Calculated properties

hybrid DFT (HSE06) predicts that V_Ga near the HfO2/(0001)-oriented GaN interface (6.1 Å into the GaN from interface 1, the Ga face, (0001), of GaN against HfO2, at a site bonded to 4 N) (remark: one site in one model; not converged with the cell's size; an unsure charge correction; this method missed its lab check) has an E(-1/-2) − E_V, with E_V of GaN of 1.53 eV, an energy from the -1/-2 defect transition level up to the GaN CBM of 1.68 eV, a thermodynamic transition level ε(-1/-2) relative to the valence band maximum of amorphous HfO2 of 2.64 eV, a separation between the amorphous HfO2 conduction-band edge and the -1/-2 trap level, E_C − E_t of 2.91 eV, an E(-2/-3) − E_V, with E_V of GaN of 1.65 eV and an energy from the -2/-3 defect transition level up to the GaN CBM of 1.56 eV.

HISS predicts that a Ga dangling bond (backed by three N) after O addition, near the interface of Si3N4 on the polar faces of GaN (0.6 Å into the GaN from interface 1, the Ga face, (0001), of GaN against Si3N4) (remark: one site in one model; a lower structure may be missing; the passivant also bonds to other atoms; the defect moves or rebonds away from this site; the same calculation in HSE06 missed its lab check) has an E(+1/-1) − E_V, with E_V of GaN of 1.34 eV.

TASK predicts that an O vacancy with added 2 H near the interface of Al2O3 on GaN(0001) (0.8 Å into the amorphous Al2O3 from interface 1, the Ga face, (0001), of GaN against Al2O3) (remark: one site in one model; one charge is only metastable; the passivant doesn't stay bonded at the defect; a nearby site is lower; a lower state of another sort isn't counted; the same calculation in HSE06 missed its lab check) has an E(+4/+2) − E_V, with E_V of GaN of -0.04 eV.

DFT (r2SCAN) predicts that an O vacancy near the interface of Al2SiO5 on GaN(0001) (5.0 Å into the amorphous Al2SiO5 from interface 1, the Ga face, (0001), of GaN against Al2SiO5, at a site bonded to 2 Al + 1 Si) (remark: one site in one model; a metastable level in HSE06; the same calculation in HSE06 missed its lab check) has an E(+1/0) − E_V, with E_V of GaN of 1.57 eV.

TASK gives the F-decorated V_O near the interface between SiO2 and the polar GaN surfaces (1.2 Å into the amorphous SiO2 from interface 1, the Ga face, (0001), of GaN against SiO2) (remark: one site in one model; a metastable level in HSE06; includes a wider rearrangement of the stack; the same calculation in HSE06 missed its lab check) an E(0/-1) − E_V, with E_V of GaN of 2.30 eV.

hybrid DFT (HSE06) predicts that a Ga vacancy near the interface of pseudomorphic Al0.25Ga0.75N on GaN(0001) (6.1 Å into the Al0.25Ga0.75N from interface 2, the N face, (000-1), of GaN against Al0.25Ga0.75N, at a site bonded to 4 N) (remark: one site in one model; a metastable level; the defect moves or rebonds away from this site; includes a wider rearrangement of the stack; a broken-symmetry spin state; this method missed its lab check) has an E(+2/+1) − E_V, with E_V of GaN of 0.56 eV, an energy from the +2/+1 defect transition level up to the GaN CBM of 2.65 eV, an E(+2/+1) − E_V, with E_V of Al0.25Ga0.75N of 0.83 eV and an energy from the +2/+1 defect transition level up to the Al0.25Ga0.75N CBM of 2.89 eV.